compound; space group; case; expt.; theory; remark; result
Cu₃InSe₂; C2/m; -; -; DFT-r2SCAN; -; calculated smallest direct gap 0.382 eV
double perovskite NbLa₂LiO₆; -; +2.4% biaxial strain parallel to (001); -; DFT-HSE06; -; "calculated smallest direct gap 5.189 eV; energy relative to the unstrained cell 6.131 meV/atom; mean in-plane stress, positive in tension 3.272 GPa"
ordered Cd₀.₂₅Zn₀.₇₅S₀.₇₅Se₀.₂₅; Pmm2; -; -; DFT-HSE06; -; calculated smallest direct gap 2.575 eV
BiNO₂F₆; Cmmm; -; -; DFT (LDA); doubtful: it relaxed to a cell whose proportions differ from the given one's by over 8%; calculated smallest direct gap 2.089 eV
C₄MnNS₅; C2/c; P = 1 GPa; -; HSE12s; -; calculated smallest direct gap 1.857 eV
SnMg₃SeTe₃; R3m; -; -; DFT-HSE06; -; calculated smallest direct gap 1.538 eV
ordered Mg₀.₅Cd₀.₂₅Zn₀.₂₅Te; Cm; -1% axial strain in the [001] direction; -; DFT-HSE06; -; "calculated smallest direct gap 2.299 eV; hole mass (harmonic mean over directions) 0.390 m_e"
cubic perovskite TiSrO₃; -; +4.5% [001]/[110] shear strain; unstrained TiSrO3 (cubic perovskite, Pm-3m): smallest direct gap 3.75 eV (Γ-Γ); DFT-HSE06; -; "calculated smallest direct gap 3.477 eV; median energy of the optical transitions 8.606 eV; energy relative to the unstrained cell 9.476 meV/atom; shear stress 5.705 GPa"
BaTa2S6; C2/m; +2% biaxial strain in the (100) plane, other dimensions held; -; r²SCANh; -; calculated smallest direct gap 2.224 eV
ZrMoWO8; Cm; at 12 GPa; -; DFT-HSE06; -; calculated smallest direct gap 4.580 eV
ordered YSc₀.₅Ga₀.₅N₂; Cmmm; -; -; PBE0; -; calculated smallest direct gap 2.358 eV
sellaite (MgF₂); -; -; optical gap 11.8 eV (single crystal, approximate one-photon absorption edge); TM; -; calculated smallest direct gap 7.050 eV
wurtzite CdSe; -; +4.5% [0001]/[112̄0] shear strain; unstrained CdSe (hexagonal, P63mc): band gap 1.74 eV; DD-r²SCANH; -; calculated smallest direct gap 1.849 eV
Ge3SeTe2; P3m1; -; -; r²SCAN+rVV10; -; calculated smallest direct gap 0.714 eV
ordered AlP₀.₁₂₅As₀.₆₂₅Sb₀.₂₅; R3m; -1% biaxial strain parallel to (112̄0); -; DFT-HSE06; -; "calculated smallest direct gap 1.434 eV; energy relative to the unstrained cell 2.247 meV/atom; mean in-plane stress, positive in tension -1.551 GPa"
C₃H₂₀Cl₂N₂O₅Pt; P1̄; -; -; DD-r²SCANH; -; calculated smallest direct gap 5.793 eV